Computed values

Formula, Space group, System, Method, Remark, Result
the reaction Co(Me-amd)2(g) + AlI3(g) → CoAl(s) + 2 CH3CN(g) + 2 HCN(g) + H2(g) + 3/2 I2(g) + 2 CH4(g), -, "Me-amd: N,N'-dimethylacetamidinate", r²SCAN+rVV10//rev-vdW-DF2, "this method missed its lab check, putting depositions too far uphill", electronic contribution to the reaction energy 4.91 eV; reaction Gibbs energy at 200 °C with all gaseous species at partial pressures of 1 bar 0.07 eV; reaction Gibbs energy at 300 °C with all gaseous species at partial pressures of 1 bar -0.80 eV; reaction Gibbs energy at 400 °C with all gaseous species at partial pressures of 1 bar -1.66 eV
the gas-phase reaction Bi(OtBu)3 + NH3 → Bi(NH2)(OtBu)2 + tBuOH, -, -, r²SCAN-D4//PBE0-D3(BJ), not checked against measurements, reaction enthalpy at 298 K 37.0 kJ/mol
adlayer of dmbd on Ru(10-15), -, "1.35 nm² cell, dmbd: 2,3-dimethylbutadiene", rev-vdW-DF2, not checked against measurements, "E_ads per adsorbate at 0.7 nm⁻² (average, negative = bound) -3.17 eV; E_ads per adsorbate at 1.5 nm⁻² (average, negative = bound) -3.04 eV; E_ads per adsorbate at 2.2 nm⁻² (average, negative = bound) -2.58 eV; E_ads per adsorbate at 3.0 nm⁻² (average, negative = bound) -2.30 eV"
gas-phase reaction TaF5 + H2 → TaHF4 + HF, -, -, CCSD(T)//PBE0-D3(BJ), not checked against measurements, reaction enthalpy at 298 K 163.2 kJ/mol
C, Fd-3m, Ni_i, HSE06, -, "closest nickel–carbon distance, charge state +1 1.64 Å; closest nickel–carbon distance, charge state 0 1.72 Å"
ScGe, Cmcm, "no grain boundaries, completely diffuse surface scattering, orientation average", r²SCAN + a Boltzmann size-effect model, not checked against measurements; its bulk resistivity comes from a calculation that missed its lab check, "ρ_film (5 nm, 295 K) 69.2 uOhm cm; ρ_film (10 nm, 295 K) 52.5 uOhm cm; ρ_film (20 nm, 295 K) 43.8 uOhm cm; ρ_film (50 nm, 295 K) 38.9 uOhm cm"
"Si-doped m-ZrO2 (P21/c), 6.25 cat% Si", -, "on a (111) polar-phase template at +2% epitaxial strain, in its own energetically favored orientation, one Zr30Si2O64 quasirandom configuration", PBEsol, not checked against measurements, "εr^S (static, mean) 21.5; strain-clamped static relative permittivity normal to the film, long axis at about 55° and twofold axis at about 55° to the normal, which lies in the obtuse angle 21.9; direction-averaged optical permittivity 5.36; lowest principal static κ at fixed strain 17.7; intermediate principal static dielectric constant at constant strain 22.9; highest principal static relative permittivity at constant strain 24.0"
"threefold-coordinated Ga atom with one dangling bond and three N neighbours, near the interface between SiO2 and the polar faces of Al0.25Ga0.75N", -, "0.6 Å into the Al0.25Ga0.75N from interface 1, the metal face, (0001), of Al0.25Ga0.75N against SiO2, total charge 0, reaction: Ga• + H2 → Ga-H + H", LC-ωPBE, "one path at one site in one model; the H2 is bound to the site; the released atom ends up bonded, not free; not checked against measurements", initial-state energy relative to the isolated neutral dangling bond and gas-phase H2 -0.26 eV; energy at the top of the minimum-energy path relative to the unreacted neutral dangling bond and isolated H2 0.76 eV; relative energy of the final state (zero: separated neutral dangling bond and H2 gas molecule) -0.25 eV; reaction energy for infinitely separated reactants and products 1.01 eV
polar orthorhombic (Pca21) Hf0.5Zr0.5O2 with Ti on 6.25% of the cation sites, -, "(001) film at -3% biaxial strain, one quasi-random Hf15Zr15Ti2O64 cell, uniform polarization reversal with oxygen crossing the cation planes, through Pbcm", r²SCAN, the same calculation in r2SCAN+rVV10 missed its lab check; real films switch at far lower fields, "Ec (intrinsic, max. path slope, forward) 16.1 MV/cm; homogeneous-switching coercive field from the path's steepest slope, backward 15.8 MV/cm"
PtY2, Pnma, "r2SCAN-relaxed structure, b < a < c", LAK, -, "specific Sharvin conductance, (001) plane 0.330 ×10¹⁵ S/m²; specific Sharvin conductance, (100) plane 0.242 ×10¹⁵ S/m²; specific Sharvin conductance, (010) plane 0.431 ×10¹⁵ S/m²; specific Sharvin conductance, (110) plane 0.384 ×10¹⁵ S/m²; specific Sharvin conductance, (101) plane 0.279 ×10¹⁵ S/m²; specific Sharvin conductance, (011) plane 0.409 ×10¹⁵ S/m²"
hexagonal La2O3(0001) hydroxylated to 10.0 OH groups per nm², -, "band of the O-H stretch of hydrogen-bonded OH bonded to three La (one mode per cell), slab model with a cell area of 1.2 nm²", r²SCAN+rVV10, not checked against measurements; one of several forms of this termination, "integrated IR absorption intensity per cell, polarised along the surface normal 15 km/mol"
P on the N site at the 180° domain boundary on the (21-30) plane in wurtzite AlN, -, "array of kinks spaced 2.5 cells apart on an IDB*, wall moves as the kinks move, defect of charge 0, wall area 82 Å²/defect", LDA on r²SCAN+rVV10 geometries, not checked against measurements, "activation energy of the single wall step that crosses the defect, taken in the easier direction 0.773 eV; energy barrier for the domain wall to step through the defect in the harder direction 0.789 eV; highest overall energy barrier for domain-wall motion past the defect in the easier direction 1.183 eV; ΔE_barrier for the DW to pass the defect, overall, harder direction 1.222 eV; clean-wall barrier for an equal wall area 0.976 eV"